First-principles data

We ran r2SCAN meta-GGA on tetragonal HfZr2Pd4Sb4 (space group I-42m) and found that its EFG Vzz (Hf) is -3.35 ×10²¹ V/m², its η of the EFG at Hf is 0.00, its Hf quadrupolar coupling magnitude is 273 MHz, its Hf NQR frequency ν_NQR (highest line) is 58.5 MHz, its EFG Vzz (Zr) is -0.88 ×10²¹ V/m² and its η of the EFG at Zr is 0.00.

When NpSnCl6 (space group R-3) is calculated with r2SCAN+U, the EFG Vzz (Sn) is -0.35 ×10²¹ V/m², the η of the EFG at Sn is 0.00, the EFG Vzz (Cl) is 8.34 ×10²¹ V/m², the η of the EFG at Cl is 0.41, the Cl quadrupolar coupling magnitude is 16.5 MHz and the Cl NQR frequency ν_NQR (highest line) is 8.47 MHz.

We ran r2SCAN meta-GGA on trigonal La2CF2 (space group P-3m1) and found that its EFG Vzz (F) is 0.25 ×10²¹ V/m² and its η of the EFG at F is 0.00.

When triclinic C9H15N3O6S (space group P-1) is calculated with r2SCAN+rVV10, the EFG Vzz (S) is -23.2 ×10²¹ V/m², the η of the EFG at S is 0.80, the S quadrupolar coupling magnitude is 39.0 MHz and the S NQR frequency ν_NQR (highest line) is 21.5 MHz.

When trigonal RbY(SeO4)2 (space group P-3m1) is calculated with r2SCAN meta-GGA, the EFG Vzz (Rb) is -0.35 ×10²¹ V/m², the η of the EFG at Rb is 0.00, the Rb quadrupolar coupling magnitude is 1.12 MHz, the Rb NQR frequency ν_NQR (highest line) is 0.562 MHz, the EFG Vzz (Y) is -1.49 ×10²¹ V/m² and the η of the EFG at Y is 0.00.

When monoclinic Hf2TiNi4As4 (space group Pm) is calculated with r2SCAN meta-GGA, the EFG Vzz (Ti) is -1.80 ×10²¹ V/m², the η of the EFG at Ti is 0.86, the Ti quadrupolar coupling magnitude is 10.8 MHz and the Ti NQR frequency ν_NQR (highest line) is 2.12 MHz.

We ran r2SCAN meta-GGA on orthorhombic Sr5LaZn6 (space group Cmmm) and found that its EFG Vzz (La) is 1.54 ×10²¹ V/m², its η of the EFG at La is 0.06, its La quadrupolar coupling magnitude is 7.69 MHz and its La NQR frequency ν_NQR (highest line) is 1.65 MHz.

When rhombohedral Ca3Pt7Al2 (space group R-3m) is calculated with r2SCAN meta-GGA, the EFG Vzz (Al) is -3.23 ×10²¹ V/m², the η of the EFG at Al is 0.00, the Al quadrupolar coupling magnitude is 11.5 MHz and the Al NQR frequency ν_NQR (highest line) is 3.44 MHz.

We ran r2SCAN meta-GGA on orthorhombic LiScGeO4 (space group Pnma) and found that its EFG Vzz (Li) is -0.145 ×10²¹ V/m², its η of the EFG at Li is 1, its Li quadrupolar coupling magnitude is 0.140 MHz, its Li NQR frequency ν_NQR (highest line) is 0.081 MHz, its EFG Vzz (Sc) is 2.91 ×10²¹ V/m² and its η of the EFG at Sc is 0.50.

When monoclinic C7H2F4N2O (space group P21/c) is calculated with r2SCAN+rVV10, the EFG Vzz (O) is 12.2 ×10²¹ V/m², the η of the EFG at O is 0.79, the O quadrupolar coupling magnitude is 7.55 MHz and the O NQR frequency ν_NQR (highest line) is 2.07 MHz.

When monoclinic Rb2Y4Cu4S9 (space group C2/m) is calculated with r2SCAN meta-GGA, the EFG Vzz (Rb) is -3.14 ×10²¹ V/m², the η of the EFG at Rb is 0.70, the Rb quadrupolar coupling magnitude is 10.1 MHz and the Rb NQR frequency ν_NQR (highest line) is 5.47 MHz.

When CsKAuH3 (space group P63/mmc) is calculated with r2SCAN meta-GGA, the EFG Vzz (Cs) is 9.24 ×10²¹ V/m², the η of the EFG at Cs is 0.00, the Cs quadrupolar coupling magnitude is 0.766 MHz, the Cs NQR frequency ν_NQR (highest line) is 0.164 MHz, the EFG Vzz (K) is 0.27 ×10²¹ V/m² and the η of the EFG at K is 0.00.

When orthorhombic RhPd3As2 (space group Ibam) is calculated with r2SCAN meta-GGA, the EFG Vzz (Rh) is 1.90 ×10²¹ V/m², the η of the EFG at Rh is 0.22, the EFG Vzz (As) is -9.91 ×10²¹ V/m², the η of the EFG at As is 0.21, the As quadrupolar coupling magnitude is 74.5 MHz and the As NQR frequency ν_NQR (highest line) is 37.5 MHz.

We ran r2SCAN meta-GGA on monoclinic La4Ir2Cu (space group C2/m) and found that its EFG Vzz (Cu) is -8.48 ×10²¹ V/m², its η of the EFG at Cu is 0.34, its Cu quadrupolar coupling magnitude is 45.1 MHz and its Cu NQR frequency ν_NQR (highest line) is 23.0 MHz.

We ran r2SCAN meta-GGA on trigonal CaAlAtO6 (space group P-31c) and found that its EFG Vzz (Ca) is -1.21 ×10²¹ V/m², its η of the EFG at Ca is 0.00, its Ca quadrupolar coupling magnitude is 1.19 MHz, its Ca NQR frequency ν_NQR (highest line) is 0.256 MHz, its EFG Vzz (Al) is 0.31 ×10²¹ V/m² and its η of the EFG at Al is 0.00.

When cubic V3PtC (space group Pm-3m) is calculated with r2SCAN meta-GGA, the EFG Vzz (V) is -10.0 ×10²¹ V/m², the η of the EFG at V is 0.04, the V quadrupolar coupling magnitude is 12.6 MHz, the V NQR frequency ν_NQR (highest line) is 2.70 MHz and the EFG Vzz (C) is 0.03 ×10²¹ V/m².